PbSe(110) [Fm-3m] covered by BeSe(110) [F-43m], coincidence cell 2 / r2SCAN+rVV10 / work per unit area to separate the interface into two free surfaces 0.319 J/m^2 / shortest nearest-neighbour distance across the interface 2.28 angstrom / interfacial dipole 0.492 eV